DFT results

Q: What does r²SCAN with half a core hole give for the O atom (of those within 4 Å) whose 1s level changes most at an O vacancy (charge +2) in amorphous oxide of Ga and Zn in the atomic ratio 5:1 (remark: such values missed their lab check; a learned potential made the glass; some sites include a lasting rearrangement of the glass)?
A: The mean O K-edge centroid energy for O bonded to 3 Ga (20 sites, 528–548 eV window, 1 eV broadening, calibrated against the experimental ZnO peak) is 539.08 eV, the site-averaged O K-edge NEXAFS centroid for the 5 atoms with a first coordination shell of 3 Ga and 1 Zn (528–548 eV window, 1 eV broadening, calibrated to the experimental peak position of ZnO) is 539.09 eV, the average defect-induced shift in the oxygen K-edge absorption onset over 35 sites, each referenced to the same atom without the defect is -0.01 eV, the O K-edge absorption onset shift relative to the same atom without the defect, minimum over 35 sites is -1.02 eV, the highest value over 35 sites of the oxygen K-edge X-ray absorption onset shift, referenced to the same atom without the defect is 0.85 eV and the 1σ scatter of the energy shift of the O K-edge XAS onset over 35 sites is 0.50 eV.

Task: estimate the r²SCAN with a full core hole result for the O atom (of those within 4 Å) whose 1s level changes most at an O vacancy (charge +2) in amorphous oxide of Ga and Zn in the atomic ratio 1:2 (remark: such values missed their lab check; a learned potential made the glass; most sites include a lasting rearrangement of the glass).
Answer: site-averaged O K-edge NEXAFS centroid for the 5 atoms with a first coordination shell of 2 Ga and 1 Zn (528–548 eV window, 1 eV broadening, calibrated to the experimental peak position of ZnO) 538.72 eV, site-averaged O K-edge NEXAFS centroid for the 4 atoms with a first coordination shell of 2 Ga and 2 Zn (528–548 eV window, 1 eV broadening, calibrated to the experimental peak position of ZnO) 538.67 eV, site-averaged O K-edge NEXAFS centroid for the 6 atoms with a first coordination shell of 1 Ga and 2 Zn (528–548 eV window, 1 eV broadening, calibrated to the experimental peak position of ZnO) 538.57 eV, site-averaged O K-edge NEXAFS centroid for the 10 atoms with a first coordination shell of 1 Ga and 3 Zn (528–548 eV window, 1 eV broadening, calibrated to the experimental peak position of ZnO) 538.52 eV, average defect-induced shift in the oxygen K-edge absorption onset over 31 sites, each referenced to the same atom without the defect -0.08 eV and O K-edge absorption onset shift relative to the same atom without the defect, minimum over 31 sites -1.30 eV

Task: estimate the r²SCAN with a full core hole result for a hydroxyl's O at interstitial H (charge +1) in a-InGaZnO₄ model prepared by cooling at 3 K/ps (remark: such values missed their lab check; a learned potential made the glass; some sites include a lasting rearrangement of the glass).
Answer: highest of 33 site-resolved oxygen K-edge absorption centroids (taken from 528 to 548 eV, spectra broadened by 1 eV and calibrated to the experimental ZnO peak) 540.03 eV, 1σ scatter in the centre of gravity of the oxygen K-edge absorption among 33 sites 0.27 eV, mean O K-edge centroid energy for O bonded to 2 In (3 sites, 528–548 eV window, 1 eV broadening, calibrated against the experimental ZnO peak) 539.26 eV, site-averaged O K-edge NEXAFS centroid for the 5 atoms with a first coordination shell of 2 In and 1 Zn (528–548 eV window, 1 eV broadening, calibrated to the experimental peak position of ZnO) 539.18 eV, site-averaged O K-edge NEXAFS centroid for the 4 atoms with a first coordination shell of 1 In and 1 Ga (528–548 eV window, 1 eV broadening, calibrated to the experimental peak position of ZnO) 539.61 eV and center of gravity of the O K-edge absorption from 528 to 548 eV (mean of the 3 sites coordinated to 1 In, 1 Ga and 1 Zn, with 1 eV broadening, energy scale calibrated to the measured ZnO peak) 539.31 eV

Task: estimate the LAK with a full core hole on r²SCAN geometries result for the O atom (of those within 4 Å) whose 1s level changes most at an O vacancy (charge 0) in amorphous oxide of Ga and Zn in the atomic ratio 2:1 (remark: such values missed their lab check; a learned potential made the glass; some sites include a lasting rearrangement of the glass).
Answer: mean O K-edge centroid energy for O bonded to 3 Ga (13 sites, 528–548 eV window, 1 eV broadening, calibrated against the experimental ZnO peak) 538.77 eV, site-averaged O K-edge NEXAFS centroid for the 3 atoms with a first coordination shell of 1 Ga and 3 Zn (528–548 eV window, 1 eV broadening, calibrated to the experimental peak position of ZnO) 538.39 eV, average defect-induced shift in the oxygen K-edge absorption onset over 32 sites, each referenced to the same atom without the defect -0.33 eV, O K-edge absorption onset shift relative to the same atom without the defect, minimum over 32 sites -1.08 eV, highest value over 32 sites of the oxygen K-edge X-ray absorption onset shift, referenced to the same atom without the defect 0.54 eV and 1σ scatter of the energy shift of the O K-edge XAS onset over 32 sites 0.41 eV

Q: What does r²SCAN with half a core hole give for a random O atom in amorphous phase of In-Ga-Zn-O with 1:4:1 cation stoichiometry (no defects) (remark: such values missed their lab check; a learned potential made the glass)?
A: The center of gravity of the O K-edge absorption from 528 to 548 eV (mean of the 3 sites coordinated to 1 In, 2 Ga and 1 Zn, with 1 eV broadening, energy scale calibrated to the measured ZnO peak) is 538.98 eV and the center of gravity of the O K-edge absorption from 528 to 548 eV (mean of the 4 sites coordinated to 1 In, 1 Ga and 1 Zn, with 1 eV broadening, energy scale calibrated to the measured ZnO peak) is 539.00 eV.